Calculated properties

alpha-quartz silicon(IV) oxide (P3_221), (F_i + H_i) complex, charge +1, spin 1/2, about C1 symmetry, nucleus: F with 1 Si at 1.63 Å, part of the defect, 2.08 Å from the atom with the most spin by PBEsol on HSE06 geometries (remark: HSE06, which gave the structure, may spread the hole too far; in a test radical the isotropic part was over 25% off the all-electron value) → isotropic ¹⁹F hyperfine coupling a 120 MHz, axial ¹⁹F hyperfine coupling b (A∥ = a + 2b) 302 MHz